Crystal	Symmetry	Method	Density of states within about 0.4 eV of the Fermi level [states/eV per atom]
Mo1 N6 W5	P3m1, trigonal	DFT-PBEsol	0.661